Calculated properties

Task: estimate the PET-MAD-S 1.6 (machine-learned potential) result for Sb replacing Rh in Nb3Rh (space group #223) (on 1 of 8 sublattice sites).
Answer: substitution energy 0.05 eV

Task: estimate the DFT (PBEsol) result for Be replacing Pd in pyrite-type palladium dinitride (space group #205) (on 1 of 8 sublattice sites) (remark: doubtful).
Answer: substitution energy -0.52 eV

Q: What does DFT (PBEsol) give for Rh replacing Mo in WC-type molybdenum monocarbide (on 1 of 18 sublattice sites)?
A: The substitution energy is 1.82 eV.

Task: estimate the mBEEF result for Ge replacing C (site 1 of 8) in NbSi3C4 (space group #6) (on 1 of 16 sublattice sites) (remark: doubtful: it includes the strain energy of another functional's geometry).
Answer: substitution energy 3.53 eV

Q: What does PET-OMat-S+D3(BJ) (machine-learned potential) give for Rh replacing Si (site 5 of 5) in carborundum (space group #156) (on 1 of 20 sublattice sites)?
A: The substitution energy is 4.22 eV.

Q: What does DFT-LDA give for Hg substituting for Tl in Na2TlInS4 (space group P2/m) (1 in 4) (remark: doubtful: it includes the strain energy of another functional's geometry)?
A: The substitution energy is 0.96 eV.

Task: estimate the SevenNet-l3i5 (machine-learned potential) result for Na replacing Sn in lanthanum stannate pyrochlore (on 1 of 8 sublattice sites).
Answer: substitution energy 6.11 eV

Task: estimate the HSE06 hybrid DFT result for Br replacing O (site 3 of 4) in lanthanum orthotantalate (space group #36) (on 1 of 16 sublattice sites) (remark: doubtful: it includes the strain energy of another functional's geometry).
Answer: substitution energy 5.83 eV

Q: What does DFT (PBEsol) give for Cd replacing Si in zircon (ZrSiO4) (on 1 of 6 sublattice sites)?
A: The substitution energy is 11.20 eV.

Task: estimate the r2SCAN meta-GGA result for Se replacing Ru in Ca2Ru2O7 (space group #141) (on 1 of 8 sublattice sites).
Answer: substitution energy 1.60 eV

Task: estimate the r²SCAN+rVV10 result for Au replacing Cd in perovskite cadmium metastannate (on 1 of 8 sublattice sites) (remark: doubtful: it includes the strain energy of another functional's geometry).
Answer: substitution energy 4.11 eV

Task: estimate the vdW-DF2 result for Ag replacing Mg in Cs3MgH5 (space group #140) (on 1 of 4 sublattice sites) (remark: doubtful: it includes the strain energy of another functional's geometry).
Answer: substitution energy 3.26 eV

Task: estimate the r2SCAN meta-GGA result for Sn replacing Cu (site 2 of 2) in Cu3SbSe4 (space group #121) (on 1 of 12 sublattice sites).
Answer: substitution energy 0.87 eV

Q: What does SevenNet-0 (machine-learned potential) give for Ni substituting for Zn in Mg3Sc2Au2Zn (space group P-4m2) (1 in 4)?
A: The substitution energy is -0.08 eV.

Task: estimate the r2SCAN meta-GGA result for Cl replacing Te in palladium ditelluride (space group #205) (on 1 of 16 sublattice sites) (remark: doubtful).
Answer: substitution energy -0.09 eV

Q: What does r2SCAN meta-GGA give for Si replacing Ge in cadmium metagermanate perovskite (space group #62) (on 1 of 8 sublattice sites)?
A: The substitution energy is -2.60 eV.